First-principles data

When hcp Ru(10-10) surface with a single Al adatom per surface supercell (termination with d₁₂ = 0.78 Å as cut, surface area per cell 92 Å²) is calculated with DFT (r2SCAN) (remark: not checked against measurements), the k∥-conserving fraction of electron reflection is 0.71 and the interband reflection fraction for electrons is 0.55.